Task: estimate the vdW-DF result for tetragonal LiCa2NSe in P4/mmm, No. 123.
Answer: volume per atom 19.5 Å^3/atom